DFT results

silicon diffusion along the Σ=13 (510)[001] symmetric tilt boundary of body-centred cubic W by DFT-r2SCAN (remark: this method missed its lab check) → migration barrier of the pair of substitutional Si and a vacancy on W sites (along [1-50]) 4.81 eV, migration barrier of the Si interstitial or interstitialcy (along [001]) 3.67 eV